Simulation summary

At the harmonic transition-state theory on r2SCAN+rVV10//rev-vdW-DF2 level, OH* → H* + O* on Co(0001) (remark: the same calculation in rev-vdW-DF2 missed its lab check on barriers) shows a log10 k_fwd (s⁻¹) at 200 °C of 2.7, a log10 k_fwd (s⁻¹) at 300 °C of 4.5, a log10 k_fwd (s⁻¹) at 400 °C of 5.8 and a log₁₀(k_−1/s⁻¹), reverse step, per site with θ = 1 for each reacting adsorbate, T = 300 °C of 3.0. According to optB88-vdW//rev-vdW-DF2, the CH₃C(O)C(CH)CH₂ adsorbate on Ru(101̄1) (remark: the same calculation in rev-vdW-DF2 missed its lab check) has an E_form (ref. CH₄(g), H₂O(g), H₂(g)) of 3.37 eV. According to scalar-relativistic ωB97M-V, an isolated system of one neutral hydrogen atom and one neutral selenium atom (lowest potential curve found, separated-atom asymptote set to zero) (remark: not checked against measurements) has an interaction energy at a separation of 0.25 Å of 439.2 eV, an interaction energy at a separation of 0.3 Å of 288.0 eV, an interaction energy at a separation of 0.35 Å of 199.3 eV, an interaction energy at a separation of 0.4 Å of 143.9 eV, an interaction energy at a separation of 0.45 Å of 107.1 eV and an interaction energy at a separation of 0.5 Å of 81.13 eV. According to r2SCAN ΔSCF on HSE06 geometries, an O atom (bonded to 2 Si at 1.65 to 1.66 Å with an angle of 148°; 3.7 Å from the defect's centre; 0.2 Å into the Si0.75Ge0.25 from the interface) at interstitial H (charge -1; 3.4 Å into the Si0.75Ge0.25 from the interface) in a stack of SiO₂/Si₀.₇₅Ge₀.₂₅(001) stack with the Si₀.₇₅Ge₀.₂₅ coherently strained to silicon (remark: atoms' shifts narrowly missed their lab check; one small model of the interface; the alloy is an ordered stand-in; includes this model's interface dipole) has an O 1s CLS vs. mean BE inside defect-free a-SiO₂ of -1.54 eV. At the rev-vdW-DF2 level, the rhodium adatom on Rh(111) with preadsorbed iodine at an areal density of 4.0 I atoms/nm² (surface cell area 1.01 nm²) (remark: this method missed its lab check on clean surfaces) shows a formation energy relative to Rh(s) of 1.21 eV and a change in adsorption energy relative to the clean surface (positive = weaker binding) of -0.34 eV. According to harmonic transition-state theory on optB88-vdW//rev-vdW-DF2, the reaction MoBr2* → MoBr* + Br* on Mo(111) (remark: the same calculation in rev-vdW-DF2 missed its lab check on barriers; the saddle is mainly another motion than the bond's breaking) has a log10 k_fwd (s⁻¹) at 200 °C of 10.2, a log10 k_fwd (s⁻¹) at 300 °C of 10.6, a log10 k_fwd (s⁻¹) at 400 °C of 10.9 and a log₁₀(k_−1/s⁻¹), reverse step, per site with θ = 1 for each reacting adsorbate, T = 300 °C of 8.9. According to r2SCAN+rVV10, a Cl atom (bonded to Ti of the surface) of adsorbed atomic Cl on clean TiN(100) (areal coverage of 0.86 per square nanometer) has an adsorbate–surface Cl–Ti bond length of 2.35 Å and a height along the surface normal, measured from the adsorbate-free slab's topmost heavy atom of 2.4 Å. At the DFT (r2SCAN) level, a complex of substitutional fluorine on the oxygen site and substitutional tungsten on the hafnium site in monoclinic HZO (HfZrO₄) [Pc, no. 7] (atomically ordered alloy, global-minimum geometry for each charge state q) (remark: not checked against measurements) shows an Ω_rel for q = -1 with E_F at the valence-band maximum of 5.1 Å³ and a V_rel (q = -1, E_F = CBM) of 3.1 Å³. According to DFT (r2SCAN), zinc blende Al0.67Sc0.33N with Be on 4.17% of the cation sites and O on 4.17% of the anion sites (stress-free, one quasi-random Al30Sc16Be2N46O2 cell) (remark: not checked against measurements) has a lattice constant a of 4.526 Å. At the RPBE on r2SCAN+rVV10 geometries level, single Ir atom on free-standing monolayer 1H-WS₂ with a single W vacancy (remark: the same calculation in r2SCAN+rVV10 missed its lab check) shows an E_ads at the most favorable site, referenced to the isolated atom, positive for binding of 8.80 eV and a relative energy of the deepest site (zero: adatom on pristine sheet) of -6.74 eV. At the r2SCAN+rVV10 level, the band of the torsion of CH3 bonded to N (mixed with the rock of CH3 bonded to N; the higher in wavenumber of 2 such; 2 modes per cell) at the reacting site after the step N-H* + HfCp(NMe2)3 → N-Hf(C5H5)(NMe2)2* + HNMe2 on β-Si₃N₄(0001) with 6.0 NH₂/nm² and 6.0 NH/nm² (cell area 1.5 nm²) (remark: the product may have lower forms; less sure, as it couples to atoms that were held) shows a band composition (share of the assigned motion) of 51 %. According to harmonic transition-state theory on rev-vdW-DF2, the surface reaction TiI₂* → TiI* + I* on the Al-terminated γ-TiAl(110) surface (remark: this method missed its lab check on barriers) has a log10 k_fwd (s⁻¹) at 200 °C of 4.9, a log10 k_fwd (s⁻¹) at 300 °C of 6.2, a log10 k_fwd (s⁻¹) at 400 °C of 7.1 and a log₁₀(k_−1/s⁻¹), reverse step, per site with θ = 1 for each reacting adsorbate, T = 300 °C of 11.6. According to r2SCAN+rVV10, a rearranged form of amorphous InGaZnO4 with OH, after adsorbing 6.9 HCl per nm² (1.16 nm² cell) (remark: a rebuilt layer, which a real surface needn't reach; one patch of a glass that a learned potential made) has a no. of broken back bonds (whole cell) of 10. At the transition-state theory on rev-vdW-DF2//r2SCAN+rVV10 level, the reaction O-[C3H9Si]* + AlCl3 → O-AlCl2* + [C3H9Si]Cl at a full inhibitor layer of (dimethylamino)trimethylsilane (bound by SiMe3(NMe2) + H* → SiC3H9* + C2H7N; 2.8 per nm²), less one molecule per cell, on amorphous SiO2 with 4.1 OH per nm² (1.45 nm² cell, gas at 10 Pa) (remark: not checked against measurements; one patch of a glass that a learned potential made; the slab has a lower form; with estimated vibrations) shows a log10(r_net / s⁻¹) per site at 150 °C, competing reactions neglected of -5.7, a log10(r_net / s⁻¹) per site at 250 °C, competing reactions neglected of -3.3 and a log10(r_net / s⁻¹) per site at 350 °C, competing reactions neglected of -2.9. According to r2SCAN ΔSCF on r2SCAN+rVV10 geometries, a C atom (in C4H13N2OZr; bonded to 3 H and N; one of 4 alike) of the adsorbed product of the step O-Zr(NMe2)3* + H2O → O-Zr(NMe2)2(OH)* + HNMe2 (earlier: Zr(NMe2)4 binds at O-H and loses NMe2 as HNMe2) on hydroxylated m-ZrO₂(1̄11) at a bridging OH coverage of 4.5 nm⁻² (areal coverage of 0.75 per square nanometer) (remark: its lab check passed, but had no case like this; the product may have lower forms) has an E_B(C 1s) (adsorbate-free surface E_vac = 0, calibrated to one experimental line) of 290.08 eV. According to DD-r2SCAN, a substitutional sulfur atom in germanium (Ge) (spin magnetic moments of 0 and 1 μB in charge states +2 and +1, respectively) (remark: such values missed their lab check) has a luminescence band width at 0 K for capture of an electron by the defect with charge +2 of 0.05 eV and a full width at half maximum of the emission band at 0 K for hole capture at charge +1 of 0.05 eV. At the HSE06-D3(BJ)//r2SCAN+rVV10 level, the reaction [C6H5O]* + MoO2Cl2 → Cl* + [C6H5O]MoO2Cl at a full inhibitor layer of phenol (bound by phenol + OH* → C6H5O* + H2O; 3.6 per nm²), less one molecule per cell, on amorphous Al2O3 with 7.2 OH per nm² (1.11 nm² cell) (remark: not checked against measurements; one patch of a glass that a learned potential made; the slab has a lower form; the top may be a constrained point on the way into the layer) shows an apparent activation energy relative to the separated reactants of -0.18 eV. According to r2SCAN with spin–orbit coupling + Boltzmann transport with a constant mean free path, AgAuCd2 [Fm-3m] (r2SCAN structure) (remark: not checked against measurements; the lattice has imaginary phonons at 295 K in one or more functionals) has an orbital MR (B ⊥ I, Bλ = 100 T nm, three-axis average) of 0.53 %, an orbital MR (B ⊥ I, Bλ = 1000 T nm, three-axis average) of 21 %, a longitudinal orbital MR (three-axis average, field × mean free path = 100 T nm) of 0.31 % and a longitudinal orbital MR (three-axis average, field × mean free path = 1000 T nm) of 12 %. According to r2SCAN ΔSCF on r2SCAN+rVV10 geometries, a C atom (in C2H6Al; bonded to 3 H and Al; one of 2 alike) of reacted AlMe3 (split into C2H6Al (on Ge) and CH3 (on Si)) on H-terminated Si₀.₅Ge₀.₅(100)-(2×1) (one H per dimer atom) (areal coverage of 0.82 per square nanometer) (remark: its lab check passed, but had no case like this; one random arrangement of the alloy; other products may be lower) has an E_B(C 1s) (adsorbate-free surface E_vac = 0, calibrated to one experimental line) of 288.11 eV. According to a collision-limit estimate on PBE0-D3(BJ), the gas-phase reaction Ti(NMe2)3(OAc) → Ti(NMe2)3 + OAc (remark: not checked against measurements) has a log10 of the upper-bound first-order rate constant (s⁻¹) in the high-pressure limit at 200 °C of -30.5, a log10 of the upper-bound first-order rate constant (s⁻¹) in the high-pressure limit at 300 °C of -21.7 and a log10 of the upper-bound first-order rate constant (s⁻¹) in the high-pressure limit at 400 °C of -15.5. According to harmonic transition-state theory on optB88-vdW//rev-vdW-DF2, the reaction PF2* → PF* + F* on Al/Ir-terminated IrAl(110) (remark: the same calculation in rev-vdW-DF2 missed its lab check on barriers; an adsorbate has partly split; the saddle has no imaginary mode on a rigid slab; an earlier saddle may be higher) has a log₁₀(k_−1/s⁻¹), reverse step, per site with θ = 1 for each reacting adsorbate, T = 300 °C of 10.6. At the PBE0-D3(BJ) level, gaseous SnF4(NHMe2) shows a shortest Sn-F distance, centre to ligand of 1.897 Å, a longest Sn–F coordination distance at the Sn center of 1.916 Å, a Sn-L bond length (L bound through N) of 2.250 Å, a partial charge on the central Sn from IAO population analysis of 2.11 e and a central-atom Sn charge from Bader charge analysis of 2.69 e. At the r2SCAN+rVV10 level, perovskite-phase BaZrO₃ (I4/mcm phase, (001) film, biaxial strain of -3%) (remark: not checked against measurements) shows a mean distance between barium and its coordinating neighbours of 2.869 Å, a minimum bond length around Ba of 2.755 Å, an effective CN of Ba atoms of 10.7, a maximum displacement of barium atoms from their ideal sites of 0.00 Å, a mean distance between zirconium and its coordinating neighbours of 2.080 Å and a minimum bond length around Zr of 2.056 Å. According to PBE0-D3(BJ), the gas-phase reaction SiHEt3 → SiHEt2 + Et has a d_reactant(Si-C), leaving ligand of 1.882 Å, a total WMBO to the leaving ligand of 0.89, a relaxed force constant of the breaking bond of 274 N/m, a sum of Bader atomic charges over the leaving ligand in the reactant of -0.70 e and an electronic bond dissociation energy without fragment relaxation of 400 kJ mol⁻¹. According to DFT (r2SCAN), the Al-S pair (Al on Cu's site and S on Cu's site) in Cu [Fm-3m] (108-site supercell, 5.13 Å apart, on lattice sites 5.05 Å apart, sharing 1 host neighbour) (remark: this method missed its lab check on indium's pairs in Cu and Ag) has a binding energy (positive for attraction) of 0.014 eV. According to r2SCAN+rVV10, the reaction Si-H + H2 → Si-H + H2 of one molecule with one Si-H bond in hydrogenated a-SiCN containing 39 atom % H (Si₃₆N₂₂C₂₈H₅₄ supercell) (cleavage of one 1.48 Å bond chosen for a low-lying transition state, between an attacked Si bonded to 1 H and 3 C and a leaving H bonded to 1 Si) (remark: this method missed its lab check on reaction energies; the glass is a bond-switching model; an exchange, so it measures only a rearrangement of the glass) has a reaction Gibbs energy including by-product desorption to the gas phase at 25 °C and 1 bar of each gas of 0.00 eV, a reaction Gibbs energy including by-product desorption to the gas phase at 400 °C and 1 bar of each gas of 0.00 eV and a reaction Gibbs energy including by-product desorption to the gas phase at 900 °C and 1 bar of each gas of 0.00 eV. At the r2SCAN+rVV10 level, zinc blende AlN with Be on 2.08% of the cation sites and O on 2.08% of the anion sites (stress-free, one quasi-random Al47BeN47O cell) (remark: the same calculation in HSE06 missed its lab check) shows a calculated band gap E_g (counting any defect levels) of 3.8 eV. At the B2GP-PLYP-D3(BJ)//ωB97X-D3(BJ) level, the IrO + Br⁻ channel of DEA to gaseous IrOBr (remark: not checked against measurements; a ground state's spin is unsure) shows a minimum energy thermochemically required for the reaction at 0 K of 0.46 eV. At the HSE06 on r2SCAN geometries level, a Zn atom (bonded to 4 O at 1.93 to 2.11 Å) in non-crystalline In–Ga–Zn oxide with [In]:[Ga]:[Zn] = 4:2:3 (no defects, quench #6) (remark: such values missed their lab check; a learned potential made the glass) shows a nuclear quadrupole coupling constant C_Q of ⁶⁷Zn of 24.8 MHz. According to DFT (r2SCAN), an O atom (bonded to 4 Zn at 1.98 to 2.35 Å) in non-crystalline In–Ga–Zn oxide with [In]:[Ga]:[Zn] = 1:3:6 (no defects, quench #3) (remark: such values missed their lab check; a learned potential made the glass; the sign means little, as η is near 1) has a ¹⁷O quadrupole coupling constant (C_Q) of 2.51 MHz and a η_Q of 0.95. At the scalar-relativistic CCSD(T) level, an isolated pair of neutral O and Pb atoms (lowest electronic state found, head-on collision, by centre-of-mass energy) (remark: not checked against measurements; lacks spin-orbit coupling, which matters here) shows a turning-point distance for a collision energy of 1 eV of 1.494 Å, a turning-point distance for a collision energy of 3 eV of 1.451 Å, a turning-point distance for a collision energy of 10 eV of 1.346 Å, a turning-point distance for a collision energy of 30 eV of 1.187 Å and a turning-point distance for a collision energy of 100 eV of 0.952 Å. At the PBE0-D3(BJ)//ωB97X-D3(BJ) level, the gas-phase electron-impact dissociative ionization GeH(CF₃) + e⁻ → Ge(CF₃)⁺ (rearranged) + H + 2e⁻ (remark: not checked against measurements) shows a minimum energy thermochemically required for the reaction at 0 K of 10.22 eV.